{"compound": "[Ir(C2H3O2)(H2O)5]²⁺ dissolved in water", "system": "octahedral, singlet, ligand bound by 1 carboxyl O; ligand, in any protonation state: acetate", "method": "ωB97M-V/SMD//B3LYP-D4 with no outer waters", "WBI of the Ir–O bond to the ligand's carboxyl group": 0.47, "minimum Ir–water Wiberg bond order": 0.33, "max. WBI(Ir–OH2)": 0.43}